* amorphous InGaZnO4 with 6.9 OH per nm², B atom (in BClHO; bonded to O and Cl, and to O of the surface) of the adsorbed product of the step O-BCl2* + H2O → O-BCl(OH)* + HCl (earlier: BCl3 binds at O-H and loses Cl as HCl), coverage 0.86 per nm²: HSE06 ΔSCF on r²SCAN+rVV10 geometries (remark: its lab check passed, but had no case like this; one small patch, and a learned potential made the glass; the surface is metastable, as it has a lower form; the product may have lower forms) binding energy E_b of the boron 1s level with respect to the vacuum level of the surface without adsorbates (calibrated to one measured line) 196.78 eV
* OH-terminated m-HfO₂(001) (7.6 bridging OH nm⁻²), B atom (in B2H6; bonded to 3 H, and to O of the surface) of reacted B2H6 (rearranged), at a coverage of 0.95/nm²: r²SCAN ΔSCF on r²SCAN+rVV10 geometries (remark: its lab check passed, but had no case like this; other products may be lower) binding energy E_b of the boron 1s level with respect to the vacuum level of the surface without adsorbates (calibrated to one measured line) 194.94 eV
* fluorinated ZnO(101̄0) surface of wurtzite, 11.9 F per nm², B atom (in B2H6; bonded to 4 H) of reacted B2H6 (rearranged), at a coverage of 0.75/nm²: HSE06 ΔSCF on r²SCAN+rVV10 geometries (remark: its lab check passed, but had no case like this; the surface is metastable, as it has a lower form; other products may be lower) binding energy E_b of the boron 1s level with respect to the vacuum level of the surface without adsorbates (calibrated to one measured line) 194.84 eV
* bare (0001) β-Si₃N₄, B atom (bonded to 4 H and B; 2.9 Å above the adsorbate-free surface's top heavy atom) of intact adsorbed B2H6, at a coverage of 0.67/nm²: HSE06 ΔSCF on r²SCAN+rVV10 geometries (remark: its lab check passed, but had no case like this; the surface is metastable, as it has a lower form; at best metastable, as a reacted form is lower) binding energy E_b of the boron 1s level with respect to the vacuum level of the surface without adsorbates (calibrated to one measured line) 195.99 eV